Simulation summary

Compound  Space group  Case  Theory  Result
CaNi<sub>3</sub>ZnAl  P-6m2  -  r²SCAN  formation energy -0.3 eV per atom
Os<sub>3</sub>Pt  I4/mmm  -  r²SCAN  shear modulus μ 239 GPa; Young modulus 595 GPa
BaPtSn  P213  neutral Ba vacancy  r²SCAN  net magnetic moment of the vacancy supercell relative to the pristine supercell 0.00 Bohr magnetons
Cd<sub>7</sub>Ga<sub>8</sub>SnP<sub>8</sub>S<sub>8</sub>  P1  -  r²SCANh  total magnetic moment per atom 0.0 μB per atom